Computed values

Crystal  Symmetry  Case  Theory  Remark  Surface energy σ [J/m2]
MoNb2Zr(110)  P4/mmm, No. 123  slab thickness = 6.8 Å  hybrid DFT (HSE06)  doubtful: it includes the strain energy of another functional's geometry  2.19
BiPdYb(110)  F-43m, No. 216  slab thickness = 11.7 Å  DFT (PBEsol)  -  0.96
TlHgKTe(110)  F-43m, No. 216  slab thickness = 8.5 Å  DFT (r2SCAN)  doubtful: the cells may differ in a second way, such as a distortion that only some of them made, so their differences needn't come from the stated change  0.20
ordered ZnS0.6Se0.4(100)  Imm2, No. 44  slab thickness = 3.9 Å  PET-MAD-S 1.6 (machine-learned potential)  -  0.40
In2Au5(001)  C2/c, No. 15  slab thickness = 3.8 Å  DFT (r2SCAN)  doubtful: it includes the strain energy of another functional's geometry  0.68
NbMo5  C2/m  (010) surface, 4.5 Å film  PET-OMAD-S (machine-learned potential)  -  2.81
MnNiGe  Pnma  (001) surface, 7.0 Å film  DFT (PBEsol)  -  2.07
antifluorite Mg2C(110)  -  slab thickness = 3.8 Å  DFT (PBEsol)  -  1.27
Au2Cu13  P-1  (001) surface, 11.0 Å film  DFT (r2SCAN)  -  1.61
InB3N4(11-20)  P3m1, No. 156  slab thickness = 4.1 Å  hybrid DFT (HSE06)  -  0.09
Sc3Ru2Al  P4/mmm  (101) surface, 9.2 Å film  r2SCAN+SOC  -  2.11
SnCuAuAg(11-20)  P3m1, No. 156  slab thickness = 6.3 Å  r2SCAN+D3(BJ)  doubtful: it includes the strain energy of another functional's geometry  1.05